Q: What does HSE06 on r2SCAN geometries give for an H atom (neighbours In at 1.87 Å (which has 4 O), Zn at 1.88 Å (3 O), Zn at 2.23 Å (4 O); nearest O at 2.46 and 2.58 Å) at an O vacancy holding one H (charge +1; as H on metal; the missing O was bonded to 2 In and 2 Zn; nearest metals In at 2.0 Å, Zn at 2.2 Å, Zn at 2.2 Å, In at 2.6 Å and Zn at 3.2 Å) in amorphous InGaZnO4 (remark: such values missed their lab check, which had only other elements; a learned potential made the glass)?
A: The ²H C_Q is -0.034 MHz and the electric-field-gradient (EFG) asymmetry η is 0.78.